DFT results

* Ti2AuC (R-3m, No. 166): MACE-MPA-0 (machine-learned potential) (remark: without LO-TO splitting) highest phonon wavenumber at q = 0 (without LO–TO splitting) 467 cm⁻¹
* Cd2Pb2BiAs3 (C2, No. 5), using the Cd2Sn2BiAs3 cell parameters: PET-MAD-S 1.6 (machine-learned potential) (remark: without LO-TO splitting) highest phonon wavenumber at q = 0 (without LO–TO splitting) 212 cm⁻¹
* TaFeCoSi (F-43m, No. 216): PET-OMat-S (machine-learned potential) (remark: without LO-TO splitting) highest phonon wavenumber at q = 0 (without LO–TO splitting) 276 cm⁻¹
* Nb2CoSi2 (Immm): DFT-HSE06 (remark: without LO-TO splitting) highest phonon wavenumber at q = 0 (without LO–TO splitting) 491 cm⁻¹
* SnCdS2 (R-3m): DFT-PBEsol (remark: without LO-TO splitting) highest phonon wavenumber at q = 0 (without LO–TO splitting) 239 cm⁻¹
* Rb2AuBr (Fm-3m, No. 225): DFT-r2SCAN (remark: without LO-TO splitting) highest phonon wavenumber at q = 0 (without LO–TO splitting) 76 cm⁻¹
* CaTiPt2Sn (I-4m2), on the lattice of CaTiPt2Al: DFT-HSE06 (remark: without LO-TO splitting) highest phonon wavenumber at q = 0 (without LO–TO splitting) 272 cm⁻¹
* AlNbO4 (F-43m), on the lattice of GaNbO4: DFT-PBEsol (remark: without LO-TO splitting) highest phonon wavenumber at q = 0 (without LO–TO splitting) 953 cm⁻¹
* TaMo3Ni2 (Fmm2, No. 42): HISS (remark: without LO-TO splitting) highest phonon wavenumber at q = 0 (without LO–TO splitting) 343 cm⁻¹
* CaCdZn2S4 (Amm2, No. 38): DFT-r2SCAN (remark: without LO-TO splitting) highest phonon wavenumber at q = 0 (without LO–TO splitting) 322 cm⁻¹
* Ge3Sn (R-3m, No. 166): DFT-PBEsol (remark: without LO-TO splitting) highest phonon wavenumber at q = 0 (without LO–TO splitting) 269 cm⁻¹
* GaAlN2 (P4/nmm, No. 129), shear strain of +4.5% between the [110] and [001] directions: DFT-PBEsol (remark: without LO-TO splitting) highest phonon wavenumber at q = 0 (without LO–TO splitting) 714 cm⁻¹
* Hg2Ge2P3Sb (C2, No. 5): DFT-PBEsol (remark: without LO-TO splitting) highest phonon wavenumber at q = 0 (without LO–TO splitting) 357 cm⁻¹
* SnZr3SSe7 (P3m1, No. 156): r2SCAN+D3(BJ) (remark: without LO-TO splitting) highest phonon wavenumber at q = 0 (without LO–TO splitting) 314 cm⁻¹
* NH4At (Imm2, No. 44), under biaxial strain of -2% in the (001) plane: DFT-r2SCAN (remark: without LO-TO splitting) highest phonon wavenumber at q = 0 (without LO–TO splitting) 3403 cm⁻¹
* ScSnTe (P4/nmm), -1% biaxial strain in the (001) plane: DFT-HSE06 (remark: without LO-TO splitting) highest phonon wavenumber at q = 0 (without LO–TO splitting) 199 cm⁻¹
* Rb2BaPtO4 (I-4m2): DFT-PBEsol (remark: without LO-TO splitting) highest phonon wavenumber at q = 0 (without LO–TO splitting) 693 cm⁻¹
* GeTa3C3Sn (Amm2, No. 38): DFT-PBEsol (remark: without LO-TO splitting) highest phonon wavenumber at q = 0 (without LO–TO splitting) 641 cm⁻¹
* CoGeSTe (Cm, No. 8): DFT-r2SCAN (remark: without LO-TO splitting) highest phonon wavenumber at q = 0 (without LO–TO splitting) 349 cm⁻¹
* La6Al2O (Fm-3m), +1.5% uniaxial strain along [110], other dimensions held: DFT-r2SCAN (remark: without LO-TO splitting) highest phonon wavenumber at q = 0 (without LO–TO splitting) 274 cm⁻¹
* ZrCuSi2 (P4/nmm, No. 129): DFT-HSE06 (remark: without LO-TO splitting) highest phonon wavenumber at q = 0 (without LO–TO splitting) 357 cm⁻¹
* Ti2FeB6 (R-3m): DFT-r2SCAN (remark: without LO-TO splitting) highest phonon wavenumber at q = 0 (without LO–TO splitting) 893 cm⁻¹
* HfSn2O6 (P-31m), +2.4% uniaxial strain along [0001]: r2SCAN+D3(BJ) (remark: without LO-TO splitting) highest phonon wavenumber at q = 0 (without LO–TO splitting) 724 cm⁻¹
* KLa2NbO6 (C2/m, No. 12), +3% biaxial (010) strain at constant perpendicular cell length: DFT-r2SCAN (remark: without LO-TO splitting) highest phonon wavenumber at q = 0 (without LO–TO splitting) 770 cm⁻¹
* Al6PAs5 (C222, No. 21): DFT-PBEsol (remark: without LO-TO splitting) highest phonon wavenumber at q = 0 (without LO–TO splitting) 414 cm⁻¹
* MgBe2SeS2 (Cc, No. 9), +2.4% [001] uniaxial strain: DFT-r2SCAN (remark: without LO-TO splitting) highest phonon wavenumber at q = 0 (without LO–TO splitting) 548 cm⁻¹
* Cu3VS3Se (R3m, No. 160), +1.5% [11-20] uniaxial strain: DFT-r2SCAN (remark: without LO-TO splitting) highest phonon wavenumber at q = 0 (without LO–TO splitting) 446 cm⁻¹
* Mg3Y (Pm-3m, No. 221): DFT-HSE06 (remark: without LO-TO splitting) highest phonon wavenumber at q = 0 (without LO–TO splitting) 225 cm⁻¹
* Sn3Si6C (Imm2, No. 44): PET-OMat-S (machine-learned potential) (remark: without LO-TO splitting) highest phonon wavenumber at q = 0 (without LO–TO splitting) 470 cm⁻¹
* Ga4N3P (P-43m, No. 215): DFT-r2SCAN (remark: without LO-TO splitting) highest phonon wavenumber at q = 0 (without LO–TO splitting) 566 cm⁻¹
* AgLi4NBr2 (R-3m): DFT-r2SCAN (remark: without LO-TO splitting) highest phonon wavenumber at q = 0 (without LO–TO splitting) 666 cm⁻¹
* VIrCo (P63/mmc, No. 194), +1.5% biaxial (0001) strain at constant perpendicular cell length: DFT-PBEsol (remark: without LO-TO splitting) highest phonon wavenumber at q = 0 (without LO–TO splitting) 281 cm⁻¹